First-principles data

r2SCAN+rVV10 run on bare tungsten(110), (cyclopentadienyl)tris(dimethylamido)hafnium adsorbed on a full inhibitor layer of iodoethane (bound by EtI → C2H4* + I* + ½ H2; 2.7 per nm²), cell footprint 1.48 nm² finished: smallest separation between an H atom of the molecule and an I atom of an inhibitor = 3.03 angstrom, height of the precursor's Hf relative to the undisturbed layer's topmost non-H atom = 4.0 angstrom, q_Bader of the adsorbed molecule = -0.02 e